Compound & Symmetry & System & Theory & Result \\
\hline
CrPC & #166 & - & rev-vdW-DF2 & ΔHf 0.44 eV atom⁻¹ \\
MgZn3O4 & P3m1 & +2.4% biaxial strain in the (11-20) plane & rigid-ion Morse (force field) & strain energy per atom 6.850 meV per atom; avg. in-plane stress (+ = tension) 4.095 GPa \\
hafnium germanate (HfGeO₄) & #113 & -1.2% equibiaxial strain in (001) & MACE-MPA-0 (machine-learned potential) & strain energy per atom 3.195 meV per atom; avg. in-plane stress (+ = tension) -3.920 GPa \\
ordered Sn₁.₅Ge₁.₅N₄ & #6 & - & GGA-PBEsol & unit-cell parameter a 8.269 Å; lattice parameter b 3.241 Å; c 8.449 Å; theoretical density 5.729 g/cm³; average distance from each atom to its closest neighbor 1.895 Å; β angle of the conventional unit cell 118.6 ° \\